Simulation summary

| Compound | Symmetry | Case | Functional | Electron affinity χ [eV] |
|---|---|---|---|---|
| imiterite (Ag2HgS2) | - | (010)-oriented surface, slab thickness = 11.8 Å | r2SCAN | 4.6 |
| MgHgZn2S4(11-20) surface | R3m, No. 160 | slab thickness = 7.8 Å | r2SCAN | 3.8 |